Simulation summary

formula	symmetry	method	theoretical Eg (direct) [eV]	hole effective mass (harmonic mean over directions) [m_0]
F2H4K3Rb3	C2	HSE06	4.778	1.524